First-principles data

The band of the symmetric N-C stretch of CH3 bonded to N (mixed with the torsion of OH bonded to Si; the lower in wavenumber of 2 such; one mode per cell) at the reacting site after the step O-SiMe3* + SiH(NMe2)3 → O-SiH(NMe2)2* + SiMe3(NMe2) (earlier: SiMe3(NMe2) binds at O-H and loses NMe2 as HNMe2) on hydroxylated α-cristobalite SiO₂(101) (single silanols, 4.9 OH/nm²) (cell area 1.6 nm²) was studied in GGA-PBEsol (remark: not checked against measurements; the product may have lower forms), where its absolute IR intensity A per cell (E-field perpendicular to the surface) equals 38 km/mol.
One F atom captured by the Nb monovacancy in diniobium nitride in No. 162 (3 Nb and 3 N around the F atom, energy to form the vacancy counted, F₂ gas as the F source, removed Nb placed in a pure Nb reservoir) was studied in PBEsol on rescaled r²SCAN geometries (remark: not checked against measurements), where its heat of solution without zero-point correction equals 0.26 eV and its solution energy E_sol with r²SCAN ZPE equals 0.29 eV.
Within RPBE+D4, Mn substituting for Ti at the coincidence interface of C54 TiSi2(001) with two sheets of graphene (one solute atom per 0.59 nm², matched at 1:4 surface cells, rotated by 0.1°, graphene strained by -2.8% and -3.4%, with a the shortest axis and c the longest) (remark: the same calculation in r2SCAN missed its lab check; an idealized interface, with no sites tried inside the graphene; the fracture surfaces are metastable) is found to have a Rice-Wang ΔW_sep per solute, solute retained on the cleaved TiSi₂ surface (< 0 embrittling) of -0.07 eV.
An oxygen interstitial (Oᵢ) in monoclinic gallium(III) oxide (total magnetic moment 1 μB for q = -1 and 0 μB for q = -2, metastable configuration at q = -2) was studied in DD-r²SCAN (remark: one charge is never the lowest (negative U); one vibration describes it poorly; the host also self-traps holes; such values missed their lab check), where its photoluminescence linewidth at 0 K for recombination of a valence-band hole with the defect in charge state -2 equals 0.50 eV.
Substitutional magnesium on the aluminum site (MgAl) in theta-aluminum oxide (charge +1, spin 1, on the Al site with 6 O at a mean 1.93 Å, about Cs symmetry, nucleus: O with 3 Al at 1.76 to 1.90 Å, 2.95 Å from the atom with the most spin, mean of 2 alike) was studied in HSE, where its p contribution to the site's PAW-sphere spin magnetisation equals 0.033 electrons.
A C atom (bonded to H and 2 C; one of 2 alike) of intact adsorbed CoCp2 on clean NiSi(010) (Pnma setting, b the shortest axis) (surface concentration Γ = 0.89 nm⁻²) was studied in r²SCAN ΔSCF on r²SCAN+rVV10 geometries (remark: not checked against measurements; the thin slab distorts; the surface is metastable, as it has a lower form; partly dissociated, with a bond stretched by over 18%; a bond of the surface opens), where its XPS chemical shift of C 1s vs. C bonded to 4 H in CH₄(g) (adsorbate-free surface work function added) equals -1.94 eV, its carbon 1s chemical shift (initial-state part, relative to carbon bonded to 4 H in CH₄ vapour, after adding the work function of the surface without adsorbates) equals 1.73 eV and its final-state (FS) term of the C 1s CLS (ref. C bound to 4 H in CH₄ gas, adsorbate-free surface WF added) equals -3.67 eV.
the aqueous cleavage of the Si-Ge bond of SiH3-GeH3 (a cluster model of SiGe) by HF2⁻ with NH4⁺ (3 further explicit waters, etchant at 1 mol/L, its parts already together, associative path) was studied in ωB97M-V/C-PCM//B3LYP-D4 (remark: this method missed its lab check; no saddle was found, so a constrained structure stands in for it), where its free energy of the second transition state (Si–Ge bond breaking) relative to the isolated reactants at 25 °C equals 81.5 kJ mol⁻¹.
An O atom (bonded to 3 Ga; 3.17 Å from the defect) at an O vacancy (charge +2; the missing O was bonded to 2 Ga and 1 Zn; nearest metals Zn at 2.1 Å, Ga at 2.3 Å, Ga at 2.9 Å, Ga at 3.0 Å and Zn at 3.7 Å) in amorphous In-Ga-Zn oxide (In:Ga:Zn = 1:2:1) was studied in r²SCAN (remark: such values missed their lab check; a learned potential made the glass), where its ¹⁷O quadrupolar coupling constant C_Q equals 3.40 MHz and its asymmetry parameter η of the electric field gradient tensor equals 0.41.
Within r²SCAN, W on Ti's site in rhombohedral BaTiO3 in R3m is found to have a tungsten Bader net charge at a total defect charge of +2 of 3.10 e.
an Rh atom inserted into amorphous AlN (+1 charge state, Fermi level at the middle of the gap, averaged over supercells using the most stable site in each) was studied in r²SCAN+rVV10 on r²SCAN geometries (remark: not checked against measurements; a learned potential made the glass; the glass settled further in some cells), where its formation energy in the Rh-rich limit (bulk Rh reference) equals 2.02 eV and its dissolution energy with respect to a free Rh atom equals -3.77 eV.
A silicon-on-carbon antisite (SiC) in 3C-silicon carbide in No. 216 (spin state with total moment 1 μB for defect charge +1 and 0 μB for defect charge 0) was studied in DD-r²SCAN, where its mass-weighted displacement ΔQ between charge states +1 and 0 equals 0.70 amu^½ Å and its maximum atomic displacement between charge states +1 and 0 equals 0.05 Å.
the reaction cyclo[CH2CH2CHCHCH2CHCHCH]* → cyclo[CH2CHCHCH2CHCHCHCH]* + H* on Rh(100) was studied in harmonic transition-state theory on rev-vdW-DF2 (remark: this method missed its lab check on barriers), where its log10 of the forward rate constant in s⁻¹ at 200 °C equals 10.9, its log10 of the forward rate constant in s⁻¹ at 300 °C equals 11.1, its log10 of the forward rate constant in s⁻¹ at 400 °C equals 11.3 and its log10 of the backward rate constant in site⁻¹ s⁻¹ at 300 °C and unit coverages equals 4.6.
Within r²SCAN, an O atom (bonded to 3 In at 2.08 to 2.12 Å) in amorphous In-Zn oxide (In:Zn = 1:1) (defect-free, quenched sample 5) (remark: such values missed their lab check; a learned potential made the glass) is found to have a ¹⁷O quadrupolar coupling constant C_Q of 6.26 MHz and an asymmetry parameter η of the electric field gradient tensor of 0.37.
An O atom (bonded to 1 Ga and 3 Zn; 3.26 Å from the defect) at interstitial H (charge -1; as H on metal; nearest metals Zn at 1.6 Å, Ga at 2.9 Å, Zn at 3.0 Å, Zn at 3.2 Å and Ga at 3.4 Å) in amorphous Ga-Zn mixed oxide with a molar Ga-to-Zn ratio of 1:2 was studied in LAK on r²SCAN geometries (remark: such values missed their lab check; a learned potential made the glass; usually not the lowest form at this charge), where its ¹⁷O quadrupolar coupling constant C_Q equals 2.89 MHz.
MoO₂Br₂ on CO-precovered Mo(110) (10.7 CO/nm²) (surface cell area 1.12 nm²) was studied in rev-vdW-DF2 (remark: it may split as it lands), where its shortest Mo-Mo bond length at the adsorbate/surface interface equals 2.71 Å, its d_min(Br–Mo), adsorbate Br to surface Mo equals 2.78 Å, its d_min(O–Mo), adsorbate O to surface Mo equals 2.04 Å, its d_max(Mo-Br) within the adsorbate equals 2.64 Å and its d_max(Mo-O) within the adsorbate equals 2.01 Å.
Within RPBE, diffusion of the pair of substitutional Cl and a vacancy on Si sites along the coincidence interface of tetragonal MoSi2(110) with N-terminated TiN(111) (matched at 4:9 surface cells, rotated by 0.1°, TiN strained by 0.9% and 0.6%) (remark: the same calculation in r2SCAN missed its lab check; an idealized interface) is found to have a ΔE_seg (reference: same defect in bulk MoSi₂, negative = segregation favored) of -2.87 eV.